## monoclinic hafnium(IV) oxide, strontium substituting for hafnium next to an interstitial lithium atom, charge 0, spin 1/2, about C1 symmetry, nucleus: O with 3 Hf at 2.03 to 2.13 Å, 2.77 Å from the atom with the most spin
DD-PBE0 on HSE06 geometries results
remark: this charge is never the stable one
isotropic ¹⁷O hyperfine coupling a: -3.39 MHz
axial ¹⁷O hyperfine coupling b (A∥ = a + 2b): -3.38 MHz
net spin on the atom (in its Voronoi cell): 0.018 electrons

## sapphire (aluminum(III) oxide), chlorine substituting for oxygen next to germanium substituting for aluminum, charge -1, spin 1/2, about C1 symmetry, nucleus: O with 3 Al at 1.78 to 1.88 Å, 2.87 Å from the atom with the most spin
r2SCAN on HSE06 geometries results
remark: in a test radical the isotropic part was over 25% off the all-electron value
isotropic ¹⁷O hyperfine coupling a: -13.2 MHz
axial ¹⁷O hyperfine coupling b (A∥ = a + 2b): -3.03 MHz